Task: estimate the DFT (r2SCAN) result for monoclinic Cu<sub>2</sub>InSi(001) [P2<sub>1</sub>/m] (film 12.5 angstroms in thickness).
Answer: specific surface energy 0.72 J m⁻²

Task: estimate the PET-OMat-S (machine-learned potential) result for the (100) surface of vanadium dioxide(R) (film 6.8 angstroms in thickness).
Answer: specific surface energy 1.04 J m⁻²

Q: What does DFT (PBEsol) give for rhombohedral KLaSSe(11-20) [R3m] (film 6.5 angstroms in thickness)?
A: The specific surface energy is 0.72 J m⁻².

Task: estimate the PET-OMat-S (machine-learned potential) result for orthorhombic MgVO<sub>3</sub>(110) [Cmcm] (film 14.0 angstroms in thickness).
Answer: specific surface energy 1.20 J m⁻²